IrSn in R3̄m; HSEsol; N(E) within ~0.4 eV of EF: 0.391 states/eV per atom
Mn2Ni4SiGe in P4/mmm; DFT (PBEsol); magnetization M: 0.92 μ_B/atom
ScPtAu7 in Imm2; SevenNet-0 (machine-learned potential); volume per atom: 17.9 Å3/atom
CdLa₂MnO₆ in R3̄; PBEsol+SOC; largest local magnetic moment (spin contribution): 2.687 μB; largest absolute orbital contribution to an atom's magnetic moment: 0.027 μB
Ge2H6O2S in Cmcm; r²SCAN+D3(BJ); volume per atom: 13.9 Å3/atom
HgAl₂Po₄ in I4̄; PET-MAD-S 1.6+D3(BJ) (machine-learned potential); bulk modulus B0: 29 GPa
ordered Cs₀.₅K₁.₅S in P4̄m2, with the lattice vectors of CsRb₃S₂; r2SCAN meta-GGA; elastic modulus C13: 4.92 GPa; elastic modulus C33: 25.07 GPa; elastic modulus C44: 2.70 GPa; ν_VRH: 0.305; longitudinal sound velocity vl (polycrystalline): 2.959 km/s; transverse acoustic velocity vT in polycrystalline form: 1.567 km/s
La4RhLi3 in Pmm2; HSEsol; theoretical band-gap energy: 0.00 eV
LuAlB2O6 in R-3; r2SCAN meta-GGA; elastic modulus C33: 244.6 GPa; elastic modulus C44: 86.20 GPa; ν_VRH: 0.280; longitudinal sound velocity vl (polycrystalline): 7.592 km/s; transverse acoustic velocity vT in polycrystalline form: 4.195 km/s; elastic-constant Debye temperature TD: 657.0 K
PbSnSb2O8 in C2/m; GW (G0W0 from r²SCAN); theoretical lowest direct bandgap: 3.697 eV
RhCoPtAl in Pmmm, uud spin arrangement; HSE06 hybrid DFT; largest local magnetic moment (spin contribution): 2.339 μB
Ba₃SiS₄O in R3m, under an applied pressure of 1 GPa; PBEsol+D3; volume per atom: 26.3 Å3/atom